compound & symmetry & case & functional & remark & result \\
\hline
Ag2CaO4 & #88 & Ag_i defect & DFT-HSE06 & further charges may be stable & (+2/+3) thermodynamic transition level above the valence band edge 0.14 eV; (+2/+3) thermodynamic transition level below the conduction band edge 2.34 eV; (+1/+2) thermodynamic transition level above the valence band edge 1.13 eV; (+1/+2) thermodynamic transition level below the conduction band edge 1.35 eV \\
As4Ga2MgSi & #121 & Li_Mg defect & r2SCAN with HSE06 band edges & further charges may be stable & acceptor ionization energy (−1/0) 0.15 eV; (−1/0) thermodynamic transition level below the conduction band edge 1.40 eV \\
Ru2MnGe & Fm-3m & (110) surface, ending in Ru2MnGe over Ru2MnGe & DFT-r2SCAN & - & mean of the two principal surface stresses (tension positive) 3.1 N/m \\
Au2O4Sr & #88 & O_i defect & DD-RSH-CAM & further charges may be stable & acceptor ionization energy (−1/0) 4.18 eV; (−1/0) thermodynamic transition level below the conduction band edge 0.04 eV \\
Ag2AsCuO4 & #1 & Ag_Cu defect, in the growth that favours it most & r2SCAN with HSE06 band edges & - & formation energy (EF = Eg/2) -0.07 eV \\
C15 YFe2 & Fd-3m & (110) surface, ending in half a plane of Fe over YFe & DFT-r2SCAN & - & mean of the two principal surface stresses (tension positive) 0.8 N/m \\
strontium diazenide(001) surface & #139 & N-terminated, with Sr beneath & DFT-r2SCAN & - & mean of the two principal surface stresses (tension positive) 1.1 N/m \\
Na14Mg2Te9 & P-3 & interstitial Na & DD-RSH-CAM & - & (0/+1) thermodynamic transition level above the valence band edge 3.95 eV; donor ionization energy (0/+1) 0.08 eV \\
zircon-type ZrSiO4 & - & V_Si–H_i pair & DFT-r2SCAN & - & metastable (−2/−1) thermodynamic transition level above the valence band edge 1.33 eV; metastable (−3/−2) thermodynamic transition level above the valence band edge 1.61 eV \\
L12 LaPd3(100) surface & - & terminated by a half-occupied layer of Pd, with LaPd beneath & DFT-r2SCAN & - & work function φ 4.2 eV \\
Mg2N3P & #36 & O_N defect, site 8b at 0.14 0.2 0.55 & DFT-HSE06 & - & (−1/+1) thermodynamic transition level above the valence band edge 3.44 eV; (−1/+1) thermodynamic transition level below the conduction band edge 1.62 eV \\
Ag2AuS4Si(101) surface & #121 & Au-terminated, with S beneath & DFT-r2SCAN & - & work function φ 5.6 eV \\
magnesium metaphosphate & #15 & V_Mg defect, site 4c at 0.25 0.25 0 & r2SCAN with HSE06 band edges & further charges may be stable & PL band width W(300 K) for electron capture by the -1 state 0.96 eV \\
Te6TiZr2(40-1) surface & #12 & Te-terminated, with Te, Ti, Te and Zr beneath & r2SCAN+rVV10 & - & work function φ 5.2 eV \\
BaSb2B2O7 & R32 & Sm on Sb's site & r2SCAN with HSE06 band edges & - & zero-phonon energy for electron capture at a centre of charge +1 3.02 eV; Franck-Condon shift dFC for capture of an electron by a center of charge +1 1.30 eV; mean energy of the phonons coupled to electron capture by a center of charge +1 81 meV; classical barrier height Eb for radiationless electron capture at defect charge +1 0.57 eV; emission peak energy for radiative electron capture in charge state +1 1.72 eV; PL band width W(300 K) for electron capture by the +1 state 0.80 eV \\
CsH3O6P2(110) surface & #2 & P-terminated, with CsO beneath, from the bulk band edges & DFT-HSE06 & - & valence band maximum below the vacuum level 6.9 eV \\
monoclinic nickel diphosphide(20-1) surface & #15 & P-terminated, with Ni beneath & DFT-r2SCAN & - & Δz of surface P (positive away from the slab center) 0.04 Å \\
zinc-blende beryllium telluride & - & Cu_i defect & r2SCAN with HSE06 band edges & further charges may be stable & number of unpaired spins in charge state +1 0.00; number of unpaired spins in charge state 0 1 \\
calcium pyrotantalate & #12 & Ni_Ta defect & DFT-HSE06 & further charges may be stable & (+1/+2) thermodynamic transition level above the valence band edge 1.05 eV; (+1/+2) thermodynamic transition level below the conduction band edge 5.20 eV; (−1/+1) thermodynamic transition level above the valence band edge 1.69 eV; (−1/+1) thermodynamic transition level below the conduction band edge 4.56 eV; (−2/−1) thermodynamic transition level above the valence band edge 2.48 eV; (−2/−1) thermodynamic transition level below the conduction band edge 3.77 eV \\
zinc-blende boron arsenide & #216 & diffusion of As-site P via As vacancies, q = +1 & DFT-r2SCAN & r2SCAN's barrier changed by +0.53 eV from the smaller supercell to the larger, so it may not be converged in the cell's size; The final single points moved r2SCAN's barrier by -0.16 eV, so it depends on the k-points, or on which electronic state a run finds; In r2SCAN the search met a form with two or more host atoms on other elements' sites, 4.3 eV under the path's top; In r2SCAN a state with 2 unpaired electrons is lower at the lowest form or the saddle, and no path was calculated in it & migration barrier for 3D percolation 5.91 eV \\
α-quartz SiO2 & P3221 & C on Si's site next to C on Si's site & PBE0 & C_Si–C_Si(0) may not be converged; the host may rearrange around C_Si–C_Si(-1) & acceptor ionization energy (−1/0) 6.42 eV \\
O6Sc2Sr3 & #139 & - & r2SCAN with HSE06 band edges & only lower bounds & p-type pinning level above the valence band edge 0.43 eV; n-type doping limit below the CBM -0.08 eV \\
L10 NiPt & P4/mmm & dilute Mg solute & DFT-r2SCAN & it replaces Ni; with a chemical potential of -0.16 eV for the replaced atom & E_sol relative to the pure solute element -1.60 eV \\
Ruddlesden–Popper Ba3O7Zr2 & - & V_Zr defect & r2SCAN with HSE06 band edges & further charges may be stable & (−4/−3) thermodynamic transition level above the valence band edge 1.95 eV; (−4/−3) thermodynamic transition level below the conduction band edge 2.74 eV \\